Calculated properties

monoclinic ZrO₂ (P2₁/c, #14), H–O complex (Hᵢ–Oᵢ), charge 0, spin 1/2, about C1 symmetry, nucleus: Zr with 8 O at 2.06 to 2.36 Å, 4.26 Å from the atom with the most spin
functional: PBEsol on HSE06 geometries
remark: this charge is never the stable one; the isotropic part lacks core polarization
axial ⁹¹Zr hyperfine coupling b (A∥ = a + 2b): -2.43 MHz